DFT results

| Compound | Symmetry | System | Method | Lattice constant a [Å] | Lattice constant b [Å] | Lattice constant c [Å] | Mean distance from the doped site to its 3 nearest neighbours [Å] | Change in volume per atom [%] |
|---|---|---|---|---|---|---|---|---|
| triclinic ordered Sb2Se1.5Te1.5 | P-1, no. 2 | substitutional Br impurity at the Se site (3-fold site), on 1 of 9 sublattice sites | DFT-PBE | 4.255 | 7.307 | 10.92 | 3.103 | 3.427 |